First-principles data

formula & system & method & normal translational energy E$_n$ of C at time 35.49 fs [eV] & normal translational energy E$_n$ of C at time 47.46 fs [eV] & normal translational energy E$_n$ of C at time 60.97 fs [eV] & normal translational energy E$_n$ of C at time 77.66 fs [eV] \\
\hline
4H-SiC(0001) with one H on each top Si atom & recoil ejection of C from the surface, cell 0.98 nm², 0 K, C lying 2.10 Å below the highest atom (4 C-Si bonds to the surface) recoiling with 19.69 eV at 25° from the outward normal, azimuth random and open, single trajectory & r2SCAN molecular dynamics & 1.53 & 0.93 & 0.64 & 0.49 \\